{"formula": "Pt8Cu", "sg": "I4/mmm", "xc": "PBEsol", "E_f [eV/atom]": -0.04}
{"formula": "Hf₃ZrBi₂As₂", "sg": "P3m1", "xc": "MS0", "E_f [eV/atom]": -0.73}
{"formula": "C₄N₅S₃", "sg": "P1̄", "xc": "r2SCAN+D3(BJ)", "E_f [eV/atom]": 0.30}
{"formula": "Cr₄ZnGa", "sg": "P4/nmm", "xc": "PBEsol", "remark": "not the ground state; doubtful", "E_f [eV/atom]": 0.04}
{"formula": "Co₆NiTi₂Si₂", "sg": "P3m1", "xc": "HSE06", "remark": "doubtful: it includes the strain energy of another functional's geometry", "E_f [eV/atom]": 0.03}
{"formula": "C₁₂H₂₄As₂Te₂", "sg": "P1̄", "xc": "rVV10", "E_f [eV/atom]": -0.05}
{"formula": "CsHgTlCl₆", "sg": "P312", "xc": "HSE06", "E_f [eV/atom]": -1.05}
{"formula": "SrCaB₄C₄", "sg": "P4/mcc", "xc": "r2SCAN", "E_f [eV/atom]": -0.44}
{"formula": "MgCd₂Hg₂Se₅", "sg": "R3m", "xc": "HSE06", "E_f [eV/atom]": -0.70}
{"formula": "TaTi₅C₂", "sg": "Pm", "xc": "PET-OMat-S (machine-learned potential)", "E_f [eV/atom]": -0.44}
{"formula": "MgCdHg₂Se₄", "sg": "R3m", "case": "R3m order with 30% unlike pairs", "xc": "SevenNet-0+D3(BJ) (machine-learned potential)", "E_f [eV/atom]": -0.53}
{"formula": "Cr₂Ir₃Cu", "sg": "P4/mmm", "xc": "PBEsol", "E_f [eV/atom]": -0.11}